Computed values

formula & space group & system & theory & remark & result \\
\hline
quartz (SiO2) & P3221 & B(Si), charge -1, C2 symmetry, local vibrational mode: the highest of 2, in a phonon gap & RPBE at r²SCAN's lattice & its lab check passed, but had no case like this; may lie within the host's longitudinal optical band & ν_harm 884 cm^-1 \\
otherwise H-covered Si(001)-2×1 & - & band of the symmetric B-H stretch of BH2 bonded to Ge and Si (one mode per cell) at the reacting site after the step B2H6(g) → BH3* + BH3(g) (at the two atoms of one dimer (bare Si and bare Ge)), 2.4 nm² cell & PBEsol & the product may have lower forms & ν̃_harm 2467 cm^-1 \\